{"formula": "orthorhombic zirconium germanate (ZrGeO4)", "sg": "Cmmm, no. 65", "xc": "MACE-MPA-0 (machine-learned potential)", "shear modulus (VRH average) [GPa]": 96.34, "VRH-averaged elastic modulus E [GPa]": 248.4, "VRH Poisson's ratio": 0.289, "longitudinal wave speed cL in a polycrystal [km/s]": 7.707, "S-wave velocity of the polycrystalline material [km/s]": 4.198, "Debye temperature from elastic constants [K]": 617.0}
{"formula": "tetragonal Ca4 Ge3 Mg4 Sn1", "sg": "I4mm, no. 107", "xc": "DFT (PBEsol)", "shear modulus (VRH average) [GPa]": 32.73, "VRH-averaged elastic modulus E [GPa]": 79.49, "Γ-point frequency of the computational cell's topmost phonon branch [cm⁻¹]": 301.1, "mixing enthalpy with respect to P4/nmm CaMgSn and P4/nmm CaMgGe [meV per atom]": 10.36, "VRH Poisson's ratio": 0.214, "longitudinal wave speed cL in a polycrystal [km/s]": 5.140}
{"formula": "cubic Ba1 Ge1 Sr1", "sg": "F-43m, no. 216", "xc": "DFT (PBEsol)", "shear modulus (VRH average) [GPa]": 11.44, "VRH-averaged elastic modulus E [GPa]": 29.80, "C11 [GPa]": 51.50, "C12 [GPa]": 12.04, "C44 [GPa]": 7.81, "VRH Poisson's ratio": 0.303}
{"formula": "cubic Cu1 Ru7", "sg": "Fm-3m, no. 225", "xc": "GFN1-xTB (tight binding)", "shear modulus (VRH average) [GPa]": 106.9, "VRH-averaged elastic modulus E [GPa]": 269.7, "C11 [GPa]": 295.0, "C12 [GPa]": 134.7, "C44 [GPa]": 129.7, "VRH Poisson's ratio": 0.261}
{"formula": "hexagonal C1 Cu1 N1 Te1", "sg": "P63mc, no. 186", "xc": "PET-OMat-S (machine-learned potential)", "shear modulus (VRH average) [GPa]": 12.84, "VRH-averaged elastic modulus E [GPa]": 34.35, "C11 [GPa]": 44.91, "C12 [GPa]": 23.09, "C13 [GPa]": 17.68, "C33 [GPa]": 140.0}
{"formula": "L10 TaIr", "xc": "SevenNet-l3i5 (machine-learned potential)", "shear modulus (VRH average) [GPa]": 62.06, "VRH-averaged elastic modulus E [GPa]": 173.7, "C11 [GPa]": 353.6, "C12 [GPa]": 250.7, "C13 [GPa]": 255.0, "C33 [GPa]": 353.2}
{"formula": "rhombohedral cesium hexafluoroiodate(V) (CsIF6)", "sg": "R-3, no. 148", "xc": "DFT (LDA)", "shear modulus (VRH average) [GPa]": 8.99, "VRH-averaged elastic modulus E [GPa]": 24.28, "C11 [GPa]": 54.31, "C12 [GPa]": 22.13, "C13 [GPa]": 9.25}
{"formula": "HfRh4Zn2Si", "sg": "P4/mmm", "xc": "PET-MAD-S 1.6 (machine-learned potential)", "shear modulus (VRH average) [GPa]": 78.06, "VRH-averaged elastic modulus E [GPa]": 207.5, "C11 [GPa]": 293.8, "C12 [GPa]": 121.0, "C13 [GPa]": 183.3, "C33 [GPa]": 261.4}
{"formula": "rhombohedral As3 Ga7 P3 Sb1", "sg": "R3m, no. 160", "xc": "DFT (PBEsol)", "shear modulus (VRH average) [GPa]": 42.03, "VRH-averaged elastic modulus E [GPa]": 105.2, "C11 [GPa]": 132.3, "C12 [GPa]": 44.36, "C13 [GPa]": 34.47, "C33 [GPa]": 144.4}
{"formula": "triclinic Ag1 Cl6 Ti1", "sg": "P-1, no. 2", "xc": "SevenNet-l3i5 (machine-learned potential)", "shear modulus (VRH average) [GPa]": 4.14, "VRH-averaged elastic modulus E [GPa]": 10.40, "VRH Poisson's ratio": 0.255, "longitudinal wave speed cL in a polycrystal [km/s]": 2.145, "S-wave velocity of the polycrystalline material [km/s]": 1.230, "Debye temperature from elastic constants [K]": 134.1}
{"formula": "Hf2PbGeO8", "sg": "Cmm2", "xc": "PET-OMat-S (machine-learned potential)", "shear modulus (VRH average) [GPa]": 81.95, "VRH-averaged elastic modulus E [GPa]": 213.5, "VRH Poisson's ratio": 0.302, "longitudinal wave speed cL in a polycrystal [km/s]": 5.825, "S-wave velocity of the polycrystalline material [km/s]": 3.100, "Debye temperature from elastic constants [K]": 445.4}
{"formula": "monoclinic Br2 Co1 F2 K2", "sg": "C2/m, no. 12", "xc": "CHGNet 0.3.0 (machine-learned potential)", "shear modulus (VRH average) [GPa]": 7.42, "VRH-averaged elastic modulus E [GPa]": 20.08, "VRH Poisson's ratio": 0.353, "longitudinal wave speed cL in a polycrystal [km/s]": 3.108, "S-wave velocity of the polycrystalline material [km/s]": 1.481, "Debye temperature from elastic constants [K]": 173.2}
{"formula": "rhombohedral As1 Te2 Tl1", "sg": "R3m, no. 160", "xc": "DFT (PBEsol)", "shear modulus (VRH average) [GPa]": 19.61, "VRH-averaged elastic modulus E [GPa]": 50.35, "C11 [GPa]": 63.17, "C12 [GPa]": 25.00, "C13 [GPa]": 27.97, "C33 [GPa]": 61.19}
{"formula": "NaRuPb2O6", "sg": "R3", "xc": "hybrid DFT (HSE06)", "remark": "doubtful: it relaxed to a cell whose proportions differ from the given one's by over 8%", "shear modulus (VRH average) [GPa]": 35.12, "VRH-averaged elastic modulus E [GPa]": 91.00, "C11 [GPa]": 174.5, "C12 [GPa]": 92.11, "C13 [GPa]": 38.22, "C33 [GPa]": 73.50}
{"formula": "rhombohedral Mg2 S7 Zn5", "sg": "R3m, no. 160", "xc": "MACE-MPA-0 (machine-learned potential)", "shear modulus (VRH average) [GPa]": 26.12, "VRH-averaged elastic modulus E [GPa]": 69.19, "C11 [GPa]": 109.5, "C12 [GPa]": 47.40, "C13 [GPa]": 39.04, "C33 [GPa]": 120.9}
{"formula": "tetragonal Ge1 Na1 O4 Sc1", "sg": "I-4, no. 82", "xc": "DFT (PBEsol)", "shear modulus (VRH average) [GPa]": 16.86, "VRH-averaged elastic modulus E [GPa]": 44.33, "C11 [GPa]": 53.18, "C12 [GPa]": 27.59, "C13 [GPa]": 34.96}